[r2SCAN + Landauer transport] interstitial C at the asymmetric 35.4° grain boundary (1 -4 1)/(-11 -4 5) (Σ27) in fcc Rh, site ranked 41 of 129 from the most stable by a learned potential, 1.09 solute atoms per nm² (remark: this method missed its lab check on pure metals' clean boundaries): ΔRA relative to the clean boundary = 0.025 fΩ m², resistance-area product = 0.470 fΩ m², mean electron reflectivity seen from the (1 -4 1) grain = 52.7 %, mean electron reflectivity seen from the (-11 -4 5) grain = 52.3 %, area-normalized Landauer conductance = 1.118 ×10¹⁵ S/m²
[r2SCAN with half a core hole] InGaZnO4 (amorphous, quench rate = 270 K/ps), O atom (neighbours Ga at 1.87 Å (which has 4 O), In at 2.14 Å (6 O), In at 2.25 Å (6 O), In at 2.33 Å (6 O)), defect-free, quenched sample 3, 1 eV broadening, energy scale calibrated to ZnO's measured peak (remark: such values missed their lab check; a learned potential made the glass): photon energy at which the O K-edge absorption cross section first reaches 0.25 Mb = 532.44 eV, center of gravity of the O K-edge absorption from 528 to 548 eV = 538.56 eV, energy position of peak 1 of 3 in the O K-edge X-ray absorption near-edge structure = 533.8 eV, absorption peak position E_peak at the O K edge (peak 2 of 3) = 537.5 eV, hν at O K-edge XAS peak 3 of 3 = 544.9 eV
[r2SCAN ΔSCF on r2SCAN+rVV10 geometries] amorphous Al2O3 with 7.2 F atoms/nm², In atom (in C2H6In; bonded to 2 C, and to 2 F of the surface) of reacted InMe3 (split into C2H6In (on F) and CH3 (on Al)), coverage 0.90 per nm² (remark: its lab check passed, but had no case like this; one small patch, and a learned potential made the glass; the surface is metastable, as it has a lower form; its calibration, in a metal, may not carry over; other products may be lower): In 3d5/2 BE (vs. E_vac of the adsorbate-free surface, one-point calibration to experiment) = 452.41 eV
[rev-vdW-DF2//r2SCAN+rVV10] bare Ir(111) surface, reaction C5H5* + H* → CpH (ligand's removal by adsorbed hydrogen; following CpH → C5H5* + H*), 1.02 nm² cell (remark: not checked against measurements): overall reaction energy, products separated = 2.48 eV, reaction energy, final state = products on the surface before desorption = 0.56 eV, E_des of the gaseous product = 1.92 eV
[r2SCAN+rVV10] short-circuited capacitor of (001)-oriented monoclinic Hf0.5Zr0.5O2 (space group P21/c) with (0001)-oriented ruthenium electrodes, 8 cation planes thick, ordered alloy, clamped to the polar phase's lattice, twofold axis a along the polar phase's long axis, hcp Ru strained to fit the film, abrupt single-domain model, at the narrower of its two interfaces (remark: not checked against measurements; the electrode is strained by up to 5.9%): interface distance d from the film's terminal cations to the electrode's first atomic layer = 2.79 angstrom, out-of-plane buckling of the electrode's atomic layer adjacent to the film = 0.25 angstrom, areal charge density σ of the nearer electrode half from Bader analysis = 0.51 e/nm², Bader atomic charge averaged over the film's outermost O atoms = -1.23 e, maximum height of the film's O atoms above its outermost cation plane = 1.07 angstrom
[ωB97M-V//ωB97X-D3(BJ)] gaseous BCl3, name: boron trichloride: proportion of Cl 3p character in the vertically ionised molecular orbital = 100 %, r_rms of the orbital vacated on vertical ionisation = 2.1 angstrom
[ωB97X-D3(BJ)] gaseous CrBr4⁺, doublet, cation of: chromium tetrabromide (remark: a ground state's spin is unsure): net atomic charge of chromium in the Hirshfeld scheme = 0.47 e, Hirshfeld charge per Br atom = 0.13 e, Hirshfeld atomic spin population of chromium = 1.18, unpaired spin population on each bromine from Hirshfeld analysis = -0.04
[r2SCAN ΔSCF on r2SCAN+rVV10 geometries] (OH + H)/Si(100)-(2×1) (one pair per dimer, all OH on one side of the row), surface O atom (bonded to H and Si, and to B of the adsorbate; donating an H bond to O; 0.1 Å below the adsorbate-free surface's top heavy atom) beside intact adsorbed BCl3, coverage 0.85 per nm² (remark: its lab check passed, but had no case like this; at best metastable, as a reacted form is lower): O 1s BE (vs. E_vac of the adsorbate-free surface, one-point calibration to experiment) = 538.20 eV
[scalar-relativistic r2SCAN] an isolated pair of neutral Co and Au atoms, lowest electronic state found, spin-unrestricted: expectation value of the S² operator with the atoms 0.8 Å apart = 0.00, expectation value of the S² operator with the atoms 0.9 Å apart = 0.00, expectation value of the S² operator with the atoms 1 Å apart = 2.07, expectation value of the S² operator with the atoms 1.1 Å apart = 2.46, expectation value of the S² operator with the atoms 1.2 Å apart = 6.01, expectation value of the S² operator with the atoms 1.3 Å apart = 2.05
[r2SCAN+rVV10] bare TiN(100), surface Ti atom (bonded to 5 N, and to C of the adsorbate; level with the adsorbate-free surface's top heavy atom; one of 2 alike) beside intact adsorbed thiophene, coverage 0.86 per nm²: min. Ti-N bond distance = 2.12 angstrom, d_max(Ti–N) = 2.18 angstrom, r(Ti_surf–C_ads) = 2.27 angstrom
[PBEsol ΔSCF on r2SCAN+rVV10 geometries] bare NiSi (010) substrate (Pnma axes, b < a, c), surface Ni atom (bonded to 4 Si, and to Cl and W of the adsorbate; 0.4 Å above the adsorbate-free surface's top heavy atom) beside reacted WCl6 (split into Cl4W (on Ni and Si) and 2 × Cl (on Si)), coverage 0.89 per nm² (remark: its lab check passed, but had no case like this; the thin slab distorts; the surface is metastable, as it has a lower form; its calibration, in a metal, may not carry over; other products may be lower): Ni 2p3/2 binding energy (referenced to the Fermi level, calibrated to one measured line) = 853.00 eV
[PBEsol at r2SCAN's lattice] β-Si3N4, Si-site vacancy adjacent to interstitial O, charge +3, C1 symmetry, local vibrational mode: the only one, mostly of atoms other than the defect's O: harmonic vibrational frequency = 1229 cm⁻¹
[r2SCAN+rVV10//rev-vdW-DF2] alpha-TiBr3 (remark: not checked against measurements; has imaginary modes; open d shells are described poorly without a U): ΔE_f (from solid Ti and Br₂ gas) = -1.67 eV/atom
[transition-state theory on optB88-vdW//r2SCAN+rVV10] bare Cu(111) surface, reaction Ru(dmbd)(CO)3 → Ru(dmbd)(CO)2* + CO* (Ru(dmbd)(CO)3 = tricarbonyl(2,3-dimethylbutadiene)ruthenium) at a full inhibitor layer of 3-hexyne (bound by hexyne → C6H9* + ½ H2; 2.7 per nm²), 1.48 nm² cell, gas at 10 Pa (remark: not checked against measurements; with estimated vibrations): Arrhenius activation energy of the reaction from the adsorbed state at 250 °C = 1.81 eV, log10 of the rate constant from the adsorbed state in s⁻¹ at 250 °C = -6.3, log10 of the backward rate constant (s⁻¹) at 250 °C = 4.5, log10 of the one-way (forward) rate per site in s⁻¹ at 250 °C, with no reverse reaction = -14.3
[B2GP-PLYP-D3(BJ)//ωB97X-D3(BJ)] the gas-phase dissociative electron attachment e⁻ + YCl2(SH) → YCl(SH)⁻ + Cl (remark: not checked against measurements): 0 K thermochemical threshold energy = 3.80 eV
[r2SCAN with semicore states] amorphous In-Ga oxide (In:Ga = 2:1), In atom (bonded to 6 O at 2.05 to 2.45 Å), defect-free, quenched sample 2 (remark: such values missed their lab check, which had only other elements; a learned potential made the glass): ¹¹⁵In nuclear quadrupole coupling constant (C_Q) = 357 MHz